* Ag2 Ti1 (space group P4/nmm): EAM (force field) elastic modulus C44 47.59 GPa, polycrystalline Poisson's ratio ν (Hill average) 0.363, polycrystalline longitudinal sound velocity 4.050 km/s, polycrystalline transverse sound velocity 1.878 km/s, Debye temperature derived from elastic moduli 242.5 K
* Ta2NbC3 (space group P4/nmm): PET-OMat-S (machine-learned potential) elastic modulus C44 133.6 GPa, polycrystalline Poisson's ratio ν (Hill average) 0.264, polycrystalline longitudinal sound velocity 6.671 km/s, polycrystalline transverse sound velocity 3.778 km/s, Debye temperature derived from elastic moduli 557.5 K
* Ba1 In1 Mg1 Sr1 (space group F-43m): PBEsol elastic modulus C44 24.48 GPa, polarization-averaged intraband plasma energy 3.711 eV, orientation-averaged ρλ product 16.28 10⁻¹⁶ Ω m², polycrystalline Poisson's ratio ν (Hill average) 0.246, polycrystalline longitudinal sound velocity 3.197 km/s, polycrystalline transverse sound velocity 1.855 km/s
* Ag2 Hg1 O4 (space group I4_1/a): PET-OMat-S+D3(BJ) (machine-learned potential) elastic modulus C44 31.03 GPa, polycrystalline Poisson's ratio ν (Hill average) 0.362, polycrystalline longitudinal sound velocity 3.995 km/s, polycrystalline transverse sound velocity 1.857 km/s, Debye temperature derived from elastic moduli 264.2 K
* Cs1 I3 Tl2 (space group P-3m1): PET-OMAD-S (machine-learned potential) elastic modulus C44 11.42 GPa, polycrystalline Poisson's ratio ν (Hill average) 0.334, polycrystalline longitudinal sound velocity 1.949 km/s, polycrystalline transverse sound velocity 0.973 km/s, Debye temperature derived from elastic moduli 91.42 K
* Al2 B1 La1 Pt2 (space group P4/mmm): MACE-MPA-0 (machine-learned potential) elastic modulus C44 50.84 GPa, polycrystalline Poisson's ratio ν (Hill average) 0.406, polycrystalline longitudinal sound velocity 4.022 km/s, polycrystalline transverse sound velocity 1.598 km/s, Debye temperature derived from elastic moduli 206.5 K
* Al1 Hf1 Si1 (space group P-62m): PET-OMAD-S (machine-learned potential) elastic modulus C44 68.29 GPa, polycrystalline Poisson's ratio ν (Hill average) 0.289, polycrystalline longitudinal sound velocity 5.122 km/s, polycrystalline transverse sound velocity 2.790 km/s, Debye temperature derived from elastic moduli 366.4 K
* Hf2 Li1 Ti1 (space group P4/mmm): MACE-MPA-0 (machine-learned potential) elastic modulus C44 41.49 GPa, polycrystalline Poisson's ratio ν (Hill average) 0.300, polycrystalline longitudinal sound velocity 3.487 km/s, polycrystalline transverse sound velocity 1.863 km/s, Debye temperature derived from elastic moduli 227.4 K
* PbGe8Si3 (space group P3m1): PET-OMAD-S (machine-learned potential) elastic modulus C44 29.61 GPa, polycrystalline Poisson's ratio ν (Hill average) 0.259, polycrystalline longitudinal sound velocity 4.617 km/s, polycrystalline transverse sound velocity 2.632 km/s, Debye temperature derived from elastic moduli 305.1 K
* CuNiP (space group F-43m): PBEsol elastic modulus C44 67.88 GPa, polycrystalline Poisson's ratio ν (Hill average) 0.345, polycrystalline longitudinal sound velocity 6.073 km/s, polycrystalline transverse sound velocity 2.957 km/s, Debye temperature derived from elastic moduli 428.2 K
* CaNiPN (space group P4/nmm): MACE-MPA-0 (machine-learned potential) elastic modulus C44 77.16 GPa, polycrystalline Poisson's ratio ν (Hill average) 0.255, polycrystalline longitudinal sound velocity 6.860 km/s, polycrystalline transverse sound velocity 3.932 km/s, Debye temperature derived from elastic moduli 542.8 K
* Cd5 Se1 Te4 (space group I-4m2): PET-OMat-S (machine-learned potential) elastic modulus C44 19.41 GPa, polycrystalline Poisson's ratio ν (Hill average) 0.329, polycrystalline longitudinal sound velocity 3.156 km/s, polycrystalline transverse sound velocity 1.595 km/s, Debye temperature derived from elastic moduli 162.7 K
* Ag1 Cd2 Fe1 (space group P4/mmm): MACE-MPA-0 (machine-learned potential) elastic modulus C44 37.33 GPa, polycrystalline Poisson's ratio ν (Hill average) 0.348, polycrystalline longitudinal sound velocity 3.625 km/s, polycrystalline transverse sound velocity 1.751 km/s, Debye temperature derived from elastic moduli 224.1 K
* Mo1 N2 W1 (space group P3m1): PET-MAD-S 1.6 (machine-learned potential) elastic modulus C44 42.61 GPa, polycrystalline Poisson's ratio ν (Hill average) 0.377, polycrystalline longitudinal sound velocity 5.521 km/s, polycrystalline transverse sound velocity 2.457 km/s, Debye temperature derived from elastic moduli 362.2 K
* Re1 V3 (space group Fm-3m): PBEsol elastic modulus C44 52.58 GPa, polycrystalline Poisson's ratio ν (Hill average) 0.373, polycrystalline longitudinal sound velocity 5.737 km/s, polycrystalline transverse sound velocity 2.582 km/s, Debye temperature derived from elastic moduli 366.8 K
* In2Al2PBi3 (space group P3m1): PET-MAD-S 1.6 (machine-learned potential) elastic modulus C44 17.88 GPa, polycrystalline Poisson's ratio ν (Hill average) 0.295, polycrystalline longitudinal sound velocity 3.471 km/s, polycrystalline transverse sound velocity 1.872 km/s, Debye temperature derived from elastic moduli 196.0 K